DFT results

HSE06 hybrid DFT gives Th(SeO3)F2 (P-1) a calculated electronic band gap of 5.80 eV.
r2SCAN+rVV10 gives TaMoTe2Se2 (P-3m1) a D_calc of 8.00 g/cc, a cohesive energy of 4.75 eV atom⁻¹ and a DOS at the Fermi level of 0.325 per eV per atom.
DFT (PBEsol) predicts that PbTi2SnO6 (Pmm2) has a cell volume per atom of 13.1 Å^3/atom.
r2SCAN meta-GGA gives KLa2IrO6 (P21/c) a cell volume per atom of 15.0 Å^3/atom.
r2SCAN+U predicts that Fe3V5O12 (R3) has a D_calc of 5.03 g/cc and an energy above the convex hull of competing phases of 4 meV/atom.
the learned potential PET-MAD, at its own relaxed structure and not DFT's predicts that LiYC4 (I41/amd) has a volume of the structure optimised with an ML potential alone of 12.67 Å^3/atom, a formation energy E_f from a purely MLIP-based relaxation of 0.236 eV atom⁻¹ and an energy above hull after MLIP-only relaxation of 480 meV/atom.
r2SCAN meta-GGA gives LuCoZnGa4 (Pmm2) a cell volume per atom of 16.3 Å^3/atom.
DFT (PBE) gives LaRhSi (P213) an enthalpy of formation of -0.96 eV atom⁻¹.
G0W0@r2SCAN predicts that RbPF6 (R-3) (start: r²SCAN) has a lowest direct r2SCAN+G0W0 bandgap of 13.41 eV and a G₀W₀/r²SCAN gap difference Eg(direct) − Eg(fundamental) of 0.00 eV.
r2SCAN+rVV10 predicts that BC8N (P3m1) has a calculated electronic band gap of 0.00 eV.
r2SCAN+D4 predicts that Hg3O2I (C2/m) has a calculated electronic band gap of 1.11 eV.
r2SCAN meta-GGA predicts that La2In (P63/mmc) has a cell volume per atom of 33.1 Å^3/atom.
r2SCAN+D3 gives Mg(HSO4)2·2H2O (P-1) a D_calc of 2.28 g/cc and an energy above the convex hull of competing phases of 19 meV/atom.
r2SCAN meta-GGA predicts that UTiO4 (C2/c) has a D_calc of 7.97 g/cc and a cohesive energy of 7.07 eV atom⁻¹.
DFT (PBE) gives LiPdCrF6 (P-31c) a calculated minimum direct energy gap of 0.56 eV.
DFT (PBE) gives LiBaSb (Pnma) a net magnetic moment μ of 0.00 μ_B/atom.